Calculated properties

free-standing HfO2 slab (parent phase: monoclinic P21/c, orientation: (010), cation layers: 6), with 4 H2O taken up on each face per 26 Å² cell by r²SCAN+rVV10 (remark: not checked against measurements) => longitudinal surface stress along the 5.09 Å edge of the surface cell (negative if compressive) -0.65 N/m, surface stress component perpendicular to the 5.09 Å axis (positive in tension) -1.37 N/m, shear surface stress along the 5.09 Å cell edge (absolute value) 0.46 N/m